When CuZn5O6 in P3m1 (+2.25% shear deformation between [11-20] and [0001]) is calculated with DFT (PBEsol) (remark: doubtful), the near-Fermi-level density of states (DOS, window half-width ≈ 0.4 eV) is 0.244 states/eV per atom and the near-E_F spin polarization is -23.28 %. When Pt2NiAg2Cu7 in Pmm2 (biaxial ε_∥ = -1%, (001) plane) is calculated with DFT-LDA, the near-Fermi-level density of states (DOS, window half-width ≈ 0.4 eV) is 0.459 states/eV per atom, the strain energy E_s is 1.490 meV atom⁻¹ and the mean in-plane normal stress in the tension-positive convention is -1.824 GPa. We ran r²SCAN+rVV10 on TaMo3S8 in Imm2 (biaxial ε_∥ = +4.5%, (010) plane) and found that its near-Fermi-level density of states (DOS, window half-width ≈ 0.4 eV) is 0.240 states/eV per atom. We ran DFT-LDA on Co3Ni5Si3Ge in Pm (+2.25% shear deformation between [001] and [100]) and found that its near-Fermi-level density of states (DOS, window half-width ≈ 0.4 eV) is 0.601 states/eV per atom, its strain energy E_s is 1.162 meV atom⁻¹ and its shear stress component is 1.617 GPa. We ran DFT (PBE) on Si6C5Ge in Cm (at 8 GPa) and found that its near-Fermi-level density of states (DOS, window half-width ≈ 0.4 eV) is 0.088 states/eV per atom. We ran r²SCAN+rVV10 on V2S3Te in Imm2 and found that its near-Fermi-level density of states (DOS, window half-width ≈ 0.4 eV) is 0.361 states/eV per atom, its near-E_F spin polarization is -33.93 % and its largest on-site spin moment is 1.151 Bohr magnetons. We ran DFT-LDA on VMo3C2 in Pc (biaxial ε_∥ = -1%, (001) plane) and found that its near-Fermi-level density of states (DOS, window half-width ≈ 0.4 eV) is 0.565 states/eV per atom. When Ti5VC6 in C2/m is calculated with DFT-LDA, the near-Fermi-level density of states (DOS, window half-width ≈ 0.4 eV) is 0.250 states/eV per atom.